We ran r2SCAN+rVV10 on (2,4-dimethylpentadienyl)(ethylcyclopentadienyl)ruthenium adsorbed on α-cristobalite SiO2(101) with 2.4 OSiMe3 and 2.4 OH per nm² (coverage 0.61 per nm², intact) (remark: distant slab atoms move, so it may depend on the cell's size; one of several forms of this termination) and found that its shortest nonbonded H···O distance between adsorbate H and surface O is 2.44 Å, its largest change in Ru-C bond length on adsorption is -0.076 Å and its largest Δd(C-C) on adsorption is 0.014 Å.